[r2SCAN + SOC] LiGe2VO6 (P21/c): MAE density = 0.0034 MJ/m³, magnetocrystalline energy = 0.0024 meV per magnetic atom
[r2SCAN + SOC] AlNi14As (P4/mmm): MAE density = 0.034 MJ/m³, magnetocrystalline energy = 0.0031 meV per magnetic atom
[r2SCAN + SOC] Ni3Fe4Si (Immm): MAE density = 0.41 MJ/m³, magnetocrystalline energy = 0.033 meV per magnetic atom, μ₀H_K = 0.62 T, hardness parameter κ = 0.43, upper bound on (BH)_max = 519 kJ/m³
[r2SCAN + SOC] AuPt5V4 (P4/mmm): MAE density = -1.12 MJ/m³, magnetocrystalline energy = -0.26 meV per magnetic atom
[r2SCAN + SOC] CrMnPt6 (P4/mmm): MAE density = 0.89 MJ/m³, magnetocrystalline energy = 0.33 meV per magnetic atom
[r2SCAN + SOC] CaCoAgGe (P4/nmm): MAE density = -0.031 MJ/m³, magnetocrystalline energy = -0.015 meV per magnetic atom
[r2SCAN + SOC] Nb2Co3Ni3 (Pmmm): MAE density = 0.0007 MJ/m³, magnetocrystalline energy = 0.0002 meV per magnetic atom
[r2SCAN + SOC] Co9FeTa2 (P4/mmm): MAE density = -0.53 MJ/m³, magnetocrystalline energy = -0.047 meV per magnetic atom
[r2SCAN + SOC] InMn2Zr2 (Cmmm): MAE density = 0.084 MJ/m³, magnetocrystalline energy = 0.026 meV per magnetic atom, μ₀H_K = 0.23 T, hardness parameter κ = 0.36, upper bound on (BH)_max = 125 kJ/m³
[r2SCAN + SOC] Ni2Se3 (R-3c): MAE density = 0.093 MJ/m³, magnetocrystalline energy = 0.025 meV per magnetic atom
[r2SCAN + SOC] FeMnNbHf (P4mm): MAE density = 0.30 MJ/m³, magnetocrystalline energy = 0.11 meV per magnetic atom
[r2SCAN + SOC] CuIrCoTa (F-43m): MAE density = -2.37 MJ/m³, magnetocrystalline energy = -0.81 meV per magnetic atom
[r2SCAN + SOC] FeMoB (Pnma): MAE density = 0.15 MJ/m³, magnetocrystalline energy = 0.029 meV per magnetic atom
[r2SCAN + SOC] Fe4Ir5Zn (P4/mmm): MAE density = -1.52 MJ/m³, magnetocrystalline energy = -0.32 meV per magnetic atom
[r2SCAN + SOC] Ti5NbAl6 (Immm): MAE density = 0.0016 MJ/m³, magnetocrystalline energy = 0.0004 meV per magnetic atom
[r2SCAN + SOC] Al3VNb12 (Pmmm): MAE density = 0.0036 MJ/m³, magnetocrystalline energy = 0.0062 meV per magnetic atom